Calculated properties

GGA-PBEsol run on VCu2 (space group Immm) finished: density = 8.342 g/cm³, mean distance to the nearest neighbour = 2.444 Å, lattice constant a = 2.444 Å, lattice constant b = 3.852 Å, lattice constant c = 7.529 Å, mean distance from the Cu site to its 12 nearest neighbours = 2.560 Å
r²SCAN run on In5PSb4 (space group I-4) finished: density = 5.486 g/cm³, mean distance to the nearest neighbour = 2.705 Å, lattice constant a = 10.14 Å, lattice constant c = 6.423 Å, mean distance from the P site to its 4 nearest neighbours = 2.587 Å
r²SCAN run on ZnAsSe (space group P-3m1) finished: density = 4.631 g/cm³, mean distance to the nearest neighbour = 2.432 Å, lattice constant a = 3.954 Å, lattice constant c = 11.61 Å, mean distance from the Zn site to its 4 nearest neighbours = 2.422 Å
HSE run on Sn4RuP4 (space group P1, No. 1) finished: density = 5.910 g/cm³, mean distance to the nearest neighbour = 2.474 Å, lattice constant a = 5.413 Å, lattice constant b = 6.134 Å, lattice constant c = 6.743 Å, mean distance from Sn to its 4 nearest neighbours = 2.578 Å
r²SCAN run on PdHgF6 (space group R-3, No. 148) finished: density = 6.303 g/cm³, mean distance to the nearest neighbour = 1.966 Å, lattice constant a = 5.115 Å, lattice constant c = 14.69 Å, mean distance from the Pd site to its 6 nearest neighbours = 1.918 Å; vs expt.: a = 5, c = 14.2 Å (powder)
r²SCAN run on Au2HgSiTe4 (space group I-42m, No. 121) finished: density = 7.596 g/cm³, mean distance to the nearest neighbour = 2.644 Å, lattice constant a = 6.353 Å, lattice constant c = 12.27 Å, mean distance from the Hg site to its 4 nearest neighbours = 2.889 Å
r²SCAN run on Ti3Nb2Zn (space group Cmmm) finished: density = 6.553 g/cm³, mean distance to the nearest neighbour = 2.726 Å, lattice constant a = 4.567 Å, lattice constant b = 13.03 Å, lattice constant c = 3.362 Å, mean distance from the Nb site to its 14 nearest neighbours = 2.979 Å
r²SCAN run on LaPdZnSi2 (space group I-4m2, No. 119) finished: density = 6.691 g/cm³, mean distance to the nearest neighbour = 2.609 Å, lattice constant a = 4.201 Å, lattice constant c = 10.32 Å, mean distance from the Si site to its 5 nearest neighbours = 2.490 Å
r²SCAN run on TaAlSn (space group Imma, No. 74) finished: density = 8.007 g/cm³, mean distance to the nearest neighbour = 2.823 Å, lattice constant a = 5.727 Å, lattice constant b = 7.008 Å, lattice constant c = 6.752 Å, mean distance from Sn to its 15 nearest neighbours = 3.534 Å
r²SCAN run on PdNiSn4 (space group P4/mmm) finished: density = 8.256 g/cm³, mean distance to the nearest neighbour = 2.733 Å, lattice constant a = 4.479 Å, lattice constant c = 6.415 Å, mean distance from the Ni site to its 8 nearest neighbours = 2.721 Å
r²SCAN run on BaAs2Bi (space group C2/m) finished: density = 6.471 g/cm³, mean distance to the nearest neighbour = 2.732 Å, lattice constant a = 12.58 Å, lattice constant b = 8.321 Å, lattice constant c = 5.264 Å, β of the conventional cell = 112.4 °
HSE run on La2S2Te (space group Immm, No. 71) finished: density = 4.346 g/cm³, mean distance to the nearest neighbour = 2.939 Å, lattice constant a = 4.498 Å, lattice constant b = 5.499 Å, lattice constant c = 14.50 Å, mean distance from the La site to its 6 nearest neighbours = 2.991 Å
r2SCAN+D3(BJ) run on BTe (space group R-3m, No. 166) finished: density = 5.563 g/cm³, mean distance to the nearest neighbour = 1.988 Å, lattice constant a = 3.567 Å, lattice constant c = 22.50 Å, mean distance from the B site to its 4 nearest neighbours = 2.144 Å
GGA-PBEsol run on ScAgO (space group P4/nmm, No. 129) finished: density = 6.105 g/cm³, mean distance to the nearest neighbour = 2.286 Å, lattice constant a = 3.631 Å, lattice constant c = 6.964 Å, mean distance from the Sc site to its 4 nearest neighbours = 2.059 Å
r²SCAN run on LiBa2AgP2 (space group P-6m2, No. 187) finished: density = 4.835 g/cm³, mean distance to the nearest neighbour = 2.866 Å, lattice constant a = 4.500 Å, lattice constant c = 8.841 Å, mean distance from the P site to its 3 nearest neighbours = 2.598 Å
r²SCAN run on MgSc2Ga (space group Fm-3m, No. 225) finished: density = 3.782 g/cm³, mean distance to the nearest neighbour = 2.971 Å, lattice constant a = 6.861 Å, mean distance from the Ga site to its 8 nearest neighbours = 2.971 Å
r²SCAN run on MgHg3Te4 (space group P-43m) finished: density = 6.724 g/cm³, mean distance to the nearest neighbour = 2.818 Å, lattice constant a = 6.547 Å, mean distance from Hg to its 4 nearest neighbours = 2.847 Å, mean distance from Mg to its 4 nearest neighbours = 2.801 Å
GGA-PBEsol run on W3RuN4 (space group P3m1) finished: density = 12.90 g/cm³, mean distance to the nearest neighbour = 1.990 Å, lattice constant a = 2.882 Å, lattice constant c = 12.68 Å, mean distance from the Ru site to its 4 nearest neighbours = 1.980 Å
r²SCAN run on AgCu2Al2 (space group P3m1, No. 156) finished: density = 6.388 g/cm³, mean distance to the nearest neighbour = 2.482 Å, lattice constant a = 4.098 Å, lattice constant c = 5.164 Å, mean distance from the Ag site to its 11 nearest neighbours = 2.766 Å
r²SCAN run on NaCl (space group P42/mnm, No. 136) finished: density = 1.592 g/cm³, mean distance to the nearest neighbour = 2.658 Å, mean distance from Cl to its 4 nearest neighbours = 2.676 Å; vs expt.: NaCl (rocksalt, Fm-3m): density 2.2 g/cm³ (298 K)
GGA-PBEsol run on PdIn4Sb (space group C2/m, No. 12) finished: density = 8.000 g/cm³, mean distance to the nearest neighbour = 2.844 Å, lattice constant a = 6.181 Å, lattice constant b = 11.35 Å, lattice constant c = 4.538 Å, β of the conventional cell = 116.3 °
r²SCAN run on In2GaAl2N5 (space group I-4m2, No. 119) finished: density = 5.611 g/cm³, mean distance to the nearest neighbour = 1.975 Å, lattice constant a = 3.276 Å, lattice constant c = 23.35 Å, mean distance from the N site to its 4 nearest neighbours = 2.016 Å
r²SCAN run on IrRhCdGa (space group F-43m) finished: density = 13.21 g/cm³, mean distance to the nearest neighbour = 2.691 Å, lattice constant a = 6.214 Å, mean distance from the Cd site to its 8 nearest neighbours = 2.691 Å
r²SCAN run on L10 FeCo (space group P4/mmm, No. 123) finished: density = 8.342 g/cm³, mean distance to the nearest neighbour = 2.457 Å, lattice constant a = 2.837 Å, lattice constant c = 2.838 Å, mean distance from the Fe site to its 12 nearest neighbours = 2.584 Å; vs expt.: FeCo (wairauite, Pm-3m): density 8.23 g/cm³ (calculated from X-ray cell)